DFT results

formula; case; functional; remark; result
CH3N(C)CHC adsorbed on Ni(111); -; rev-vdW-DF2; -; "shortest bond from adsorbate C to surface Ni 1.85 Å; C-C bond length within the adsorbate 1.39 Å; longest C-H bond length within the adsorbate 1.10 Å; longest C-N bond length within the adsorbate 1.46 Å"
CNH2 adsorption on Ni-terminated δ-Ni2Si(100), axes ordered b < a < c; -; rev-vdW-DF2; -; "shortest bond from adsorbate C to surface Ni 1.88 Å; shortest bond from adsorbate C to surface Si 1.91 Å; shortest bond from adsorbate N to surface Ni 2.03 Å; C-N bond length within the adsorbate 1.42 Å; N-H bond length within the adsorbate 1.02 Å"
Ni(CO)4 adsorbed on the clean NiAl(110) surface; intact molecule, surface coverage 1.08 nm^-2; rev-vdW-DF2; "partly dissociated, with a bond stretched by over 18%; at best metastable, as a reacted form is lower in r2SCAN+rVV10"; shortest bond from adsorbate C to surface Ni 1.80 Å